Computed values

r²SCAN+rVV10 gives the point defect Bi_Te in Be₂SeTe in I4̄2d (substituted fraction x = 1/16) a net spin magnetisation per cell of 1 μ_B and a largest on-site spin moment of 0.184 μ_B.

SOGGA11 gives Bi substituting for Ca in KCaCl3 in Cmcm (1 in 6) a net spin magnetisation per cell of 0.999 μ_B and a largest on-site spin moment of 0.405 μ_B.

r²SCAN gives Li substituting for Mn in MnAlF5 in Cmcm (1 in 6) a net spin magnetisation per cell of 24 μ_B and a largest on-site spin moment of 4.256 μ_B.

rVV10 predicts that the point defect Se_Ga[0] in In₃GaTeSe₃ in Pmn2₁ (32-atom host supercell) has a net spin magnetisation per cell of 1 μ_B and a largest on-site spin moment of 0.357 μ_B.

r²SCAN gives Ru substituting for Sn in cubic BaSnO3 in Pm-3m (1 in 8) a net spin magnetisation per cell of 2.004 μ_B and a largest on-site spin moment of 1.256 μ_B.

DFT-LDA gives the point defect S_Br in CsScCdBr₆ in P312 (substituted fraction x = 1/18) a net spin magnetisation per cell of 1 μ_B and a largest on-site spin moment of 0.851 μ_B.

GGA-PBEsol predicts that the point defect V_P[0] in In₂PAs in P3m1 (36-atom host supercell) (remark: doubtful) has a net spin magnetisation per cell of 0.234 μ_B and a largest on-site spin moment of 0.011 μ_B.

GGA-PBEsol gives the point defect V_Si[0] in Ba₃SiO in Imma (30-atom host supercell) (remark: doubtful: the moment doesn't fit the electron count, so bands are partly filled on this k-mesh) a net spin magnetisation per cell of 0.701 μ_B and a largest on-site spin moment of 0.037 μ_B.

r²SCAN gives the point defect Mn_Ga in 2H-gallium(II) sulfide (substituted fraction x = 1/16) a net spin magnetisation per cell of 4 μ_B and a largest on-site spin moment of 3.937 μ_B.

GGA-PBEsol gives the point defect In_Fe in rhombohedral BFO in R3c (substituted fraction x = 1/8) a net spin magnetisation per cell of 5 μ_B and a largest on-site spin moment of 3.622 μ_B.

GGA-PBEsol predicts that the point defect V_Al[0] (4-fold site) in Mg₂Al₃GaO₈ in Cm (56-atom host supercell) has a net spin magnetisation per cell of 3 μ_B and a largest on-site spin moment of 0.405 μ_B.

SCAN+rVV10 gives the point defect Teᵢ[0] in BaFeTeO₆ in P312 (27-atom host supercell) a net spin magnetisation per cell of 14 μ_B and a largest on-site spin moment of 4.053 μ_B.

HISS predicts that the point defect Te_Br in WCl₃Br in C2/m (substituted fraction x = 1/6) (remark: doubtful) has a net spin magnetisation per cell of 1 μ_B.

r²SCAN+rVV10 predicts that the point defect Sr_Rb in Rb₂PdH₆ in Fm3̄m (substituted fraction x = 1/8) (remark: doubtful) has a net spin magnetisation per cell of 0.111 μ_B and a largest on-site spin moment of 0.006 μ_B.

optPBE-vdW predicts that Zn substituting for B in RaB2PbO6 in R-3 (1 in 8) has a net spin magnetisation per cell of 1 μ_B and a largest on-site spin moment of 0.168 μ_B.

PBEsol+D3(BJ) predicts that the point defect Na_Si in alpha-quartz silicon dioxide (16.7% Na substitution) (remark: doubtful: the cell's symmetry or starting geometry may have kept it from a lower structure) has a net spin magnetisation per cell of 3 μ_B and a largest on-site spin moment of 0.556 μ_B.

r²SCAN+rVV10 predicts that Cr substituting for Al in rhombohedral BiAlO3 in R3c (1 in 8) has a net spin magnetisation per cell of 3 μ_B and a largest on-site spin moment of 2.510 μ_B.

r²SCAN predicts that the point defect Ag_Hg (next to 4 S) in Hg₃Zn₅S₃Se₅ in P3m1 (substituted fraction x = 1/9) (remark: doubtful) has a net spin magnetisation per cell of 0.249 μ_B and a largest on-site spin moment of 0.040 μ_B.

SOGGA predicts that Pb substituting for Al (site 1 of 2) in GaAl4N2P3 in I-4m2 (1 in 20) has a net spin magnetisation per cell of 0.926 μ_B and a largest on-site spin moment of 0.114 μ_B.

GGA-PBEsol gives the point defect V_Si[0] (site 1 of 2) in LuSi₂NbO₈ in I4̄ (60-atom host supercell) a net spin magnetisation per cell of 4 μ_B and a largest on-site spin moment of 0.582 μ_B.

r²SCAN gives F substituting for O (site 2 of 4) in TeSO4 in Cc (1 in 16) a net spin magnetisation per cell of 1 μ_B and a largest on-site spin moment of 0.187 μ_B.

r²SCAN predicts that Cl substituting for Se (next to 3 Cd and 1 Zn) in Cd2ZnSeTe2 in P3m1 (1 in 6) (remark: doubtful: the moment doesn't fit the electron count, so bands are partly filled on this k-mesh) has a net spin magnetisation per cell of 0.555 μ_B and a largest on-site spin moment of 0.024 μ_B.

GGA-PBEsol predicts that the point defect V_Hf[0] (site 1 of 2) in CuInHf₂O₆ in R3 (40-atom host supercell) (remark: doubtful: a missing or small moment may come from starting with too little spin, or none) has a net spin magnetisation per cell of 0.000 μ_B and a largest on-site spin moment of 0.000 μ_B.

r²SCAN+D3(BJ) predicts that the point defect Si_P in lanthanum orthophosphate in P6₂22 (substituted fraction x = 1/6) has a net spin magnetisation per cell of 1 μ_B and a largest on-site spin moment of 0.182 μ_B.